DFT results

At the DFT-PBEsol level, TiHf2O6 (I4/mmm, #139) shows a lattice constant a of 3.500 Å, a lattice constant c of 14.84 Å, a density of 9.149 g/cm³, a mean distance to the nearest neighbour of 2.134 Å, a shortest distance from Ti to its first shell of neighbours of 2.116 Å and a longest distance from Ti to its first shell of neighbours of 2.116 Å.